Computed values

- β-MnO2 (space group P42/mnm), (001) surface, 5.7 Å film: PW91 (remark: not the ground state; doubtful: it includes the strain energy of another functional's geometry) surface energy 1.47 J/m2
- ordered Hf₀.₅Ti₀.₅Si (space group P2₁/m, monoclinic), (010) surface, 7.3 Å thick layer: GGA-PBE (remark: doubtful: it includes the strain energy of another functional's geometry) surface energy 1.86 J/m2